RuCoPdSi6 (space group I4mm) (+3.6% biaxial strain parallel to (110)) was studied in LAK, where its density of states within about 0.2 eV of the Fermi level equals 0.421 states/eV per atom.

Within PBE0, ScBiAl2O6 (space group R3) (-1.6% uniaxial strain along [0001]) (remark: doubtful: the step to a band edge, which was taken from another method's bands, may not hold here) is found to have a calculated band gap of 4.9 eV.

Within PET-OMAD-S (machine-learned potential), ordered PtGe0.25Si0.75 (space group Pmc21) is found to have a shear modulus (Hill average) of 60.44 GPa, a Young's modulus (Hill average) of 163.1 GPa, a Poisson's ratio (Hill average) of 0.349, a longitudinal speed of sound in a polycrystal of 4.510 km/s, a transverse speed of sound in a polycrystal of 2.172 km/s and an elastic Debye temperature of 293.6 K.

Within DFT (PBEsol), Ge6SeTe5 (space group Cm) (remark: doubtful) is found to have a hole mass (harmonic mean over directions) of 0.132 m_e.